Computed values

- YScSeS (R3m): r2SCAN meta-GGA theoretical density 4.86 g cm⁻³, energy relative to competing phases 55 meV per atom, cohesive energy per atom 5.43 eV atom⁻¹, DOS at the Fermi level 0.14 per eV per atom
- tetragonal Mo₃CrSi₈ (P4/mmm): r2SCAN meta-GGA theoretical density 6.02 g cm⁻³, energy relative to competing phases 22 meV per atom, cohesive energy per atom 5.21 eV atom⁻¹, DOS at the Fermi level 0.07 per eV per atom
- cubic Ti₂B (Fm3̄m): r2SCAN meta-GGA theoretical density 4.36 g cm⁻³, energy relative to competing phases 254 meV per atom, cohesive energy per atom 5.53 eV atom⁻¹, DOS at the Fermi level 0.57 per eV per atom
- MgNb2O6 (P-3): r2SCAN meta-GGA theoretical density 4.85 g cm⁻³, energy relative to competing phases 90 meV per atom, cohesive energy per atom 6.42 eV atom⁻¹; vs lab value: MgNb2O6 (magnocolumbite, Pbcn): density = 4.99 g/cm³